Calculated properties

- L12 Ni3Si, uniaxially strained by +1% along [110]: PET-OMAD-S (machine-learned potential) lowest q = 0 optical phonon frequency ν_opt (minus sign if imaginary) 199.9 cm^-1